Simulation summary

Calculations on amorphous Si₂₂Te₅₈S₂₀ with r2SCAN with HSE06's shift (remark: a learned potential made the glass; this method failed a lab check: Tauc gap, between like materials) yield a calculated Tauc gap of 0.969 eV.
Calculations on amorphous 69.7ZnO–12.4Ga₂O₃–18HfO₂ (mol%) with r2SCAN with HSE06's shift (remark: a learned potential made the glass) yield a refractive index at 633 nm of 1.986.
With r2SCAN with HSE06's shift, we obtain for amorphous Ga54In26Zn20 oxide (remark: a learned potential made the glass) a refractive index at 633 nm of 1.985.
Calculations on amorphous In62Ge26Ga12 oxide with r2SCAN+rVV10 (remark: a learned potential made the glass) yield a density of 6.050 g/cm³, a Young's modulus of 100 GPa, a mean coordination of the cations of 5.23, a mean bond length of 2.051 Å and a formation energy of -1.81 eV/atom.
With r2SCAN+rVV10, we obtain for amorphous C75H10Si10O5 at 3.112 g/cm³ (remark: a learned potential made the glass) a Young's modulus of 500 GPa, a mean coordination of 3.68, a mean bond length of 1.603 Å, a formation energy of 0.300 eV/atom and a pressure of 17 GPa.
With r2SCAN+rVV10, we obtain for amorphous 38.9Ta₂O₅–34.7TiO₂–26.4ZrO₂ (mol%) (remark: a learned potential made the glass) a density of 6.531 g/cm³, a Young's modulus of 103 GPa, a mean coordination of the cations of 5.84, a mean bond length of 1.997 Å and a formation energy of -3.19 eV/atom.
With r2SCAN with HSE06's shift, we obtain for amorphous 80.2SiO₂–10.2P₂O₅–9.6Li₂O (mol%) (remark: a learned potential made the glass) a calculated Tauc gap of 7.47 eV and a refractive index at 633 nm of 1.468.
Calculations on amorphous 65.5SiO₂–21.2B₂O₃–13.3TiO₂ (mol%) with r2SCAN (remark: a learned potential made the glass) yield a static dielectric constant of 4.62.
Calculations on amorphous Zn55Ga26Sn19 oxide with r2SCAN (remark: a learned potential made the glass) yield a static dielectric constant of 13.2.
Calculations on amorphous Ge₁₃Se₅₀Te₃₇ with r2SCAN with HSE06's shift (remark: a learned potential made the glass; this method failed a lab check: Tauc gap, between like materials) yield a calculated Tauc gap of 0.880 eV.
With r2SCAN, we obtain for amorphous 37Ta₂O₅–63GeO₂ (mol%) (remark: a learned potential made the glass) a static dielectric constant of 11.7.
With r2SCAN with HSE06's shift, we obtain for amorphous 71TiO₂–15.1HfO₂–7.5Ta₂O₅–6.5ZrO₂ (mol%) (remark: a learned potential made the glass) a calculated Tauc gap of 4.12 eV and a refractive index at 633 nm of 2.328.
With r2SCAN with HSE06's shift, we obtain for amorphous Al₀.₅₇Hf₀.₄₃O₁.₂₄₇N₀.₃₁₂ (remark: a learned potential made the glass) a calculated Tauc gap of 4.47 eV and a refractive index at 633 nm of 2.014.
Calculations on amorphous As₄₀Ge₂₉Te₃₁ with r2SCAN+rVV10 (remark: a learned potential made the glass) yield a density of 5.224 g/cm³, a Young's modulus of 30.7 GPa, a mean coordination of 3.00, a mean bond length of 2.559 Å and a formation energy of 0.0873 eV/atom.
Calculations on amorphous 22.7In₂O₃–39.3SnO₂–38ZnO (mol%) with r2SCAN+rVV10 (remark: a learned potential made the glass) yield a density of 6.508 g/cm³, a Young's modulus of 113 GPa, a mean coordination of the cations of 5.31, a mean bond length of 2.089 Å and a formation energy of -1.72 eV/atom.
With r2SCAN with HSE06's shift, we obtain for amorphous Ge₄₄As₂₂Te₃₄ (remark: a learned potential made the glass; this method failed a lab check: Tauc gap, between like materials) a calculated Tauc gap of 0.306 eV.